First-principles data

tetragonal Au5SiSb (space group P4/mmm)
functional: MACE-MPA-0 (machine-learned potential)
formation energy: 0.0 eV/atom

SrLaPdIn (space group F-43m)
functional: r²SCAN
formation energy: -0.5 eV/atom

orthorhombic RhGeO4 (space group Cmmm)
functional: r²SCAN
formation energy: -1.3 eV/atom

cubic InAuTi (space group F-43m)
functional: GGA-PBEsol
formation energy: -0.3 eV/atom

trigonal Sn3TeS3Se2 (space group P3m1)
functional: r2SCAN+rVV10+SOC
formation energy: -0.4 eV/atom

Au4In2Sn3BiSb2 (space group I-42m)
functional: r2SCAN+SOC
formation energy: 0.0 eV/atom

orthorhombic PdPtZr2 (space group Amm2)
functional: r2SCAN+SOC
formation energy: -1.0 eV/atom

tetragonal Co3Ru3NbTa (space group P4mm)
functional: GGA-PBEsol
formation energy: -0.2 eV/atom